DFT results

According to r2SCAN+rVV10, Rb₃Hg₂Br₅Cl₂ in I4/mmm, No. 139 has an energy separation between the two highest valence bands of 0.00 eV. According to r2SCAN+rVV10, KHg(CN)₂I in Cmcm, No. 63 has an energy separation between the two highest valence bands of 0.22 eV. According to r²SCAN, CaIr₂P₂ in P3₂21, No. 154 has an energy separation between the two highest valence bands of 0.23 eV. At the r2SCAN+rVV10 level, CsCl-type TlBr shows an energy separation between the two highest valence bands of 0.87 eV.